compound & symmetry & case & theory & remark & result \\
\hline
intermetallic LaPtPdIn(11-20) surface & P-6m2 & d$_{slab}$ = 6.9 Å & r²SCAN+SOC & - & D(E) averaged from about 0.2 eV below to about 0.2 eV above E$_{F}$ 0.551 states/eV per atom \\
Sc$_{3}$Se$_{2}$S$_{2}$ & C2/m & - & LDA & - & D(E) averaged from about 0.2 eV below to about 0.2 eV above E$_{F}$ 0.305 states/eV per atom \\
TiCoGeSi & Pmn21 & - & r²SCAN+rVV10 & - & D(E) averaged from about 0.2 eV below to about 0.2 eV above E$_{F}$ 0.514 states/eV per atom \\
intermetallic Ta$_{7}$Mo(100) surface & I4/mmm & d$_{slab}$ = 9.2 Å & HSE06 & doubtful & D(E) averaged from about 0.2 eV below to about 0.2 eV above E$_{F}$ 0.783 states/eV per atom \\
ZrCo2P2 & I4/mmm & (100) surface, 5.5 Å film & LDA & - & D(E) averaged from about 0.2 eV below to about 0.2 eV above E$_{F}$ 0.775 states/eV per atom; largest local magnetic moment (spin contribution) 0.001 Bohr magnetons \\
Ba$_{2}$Ga$_{3}$Si (barium gallium silicide) & P-6m2 & - & r²SCAN+SOC & - & D(E) averaged from about 0.2 eV below to about 0.2 eV above E$_{F}$ 0.525 states/eV per atom \\
intermetallic Pd$_{2}$Au$_{2}$Ag$_{3}$(110) surface & C2/m & d$_{slab}$ = 11.0 Å & LDA & - & D(E) averaged from about 0.2 eV below to about 0.2 eV above E$_{F}$ 0.336 states/eV per atom \\
intermetallic ScPtCu & I4mm & - & HSE06 & - & D(E) averaged from about 0.2 eV below to about 0.2 eV above E$_{F}$ 0.409 states/eV per atom; mean magnitude of the group velocity on the Fermi surface 5.762 10⁵ m/s \\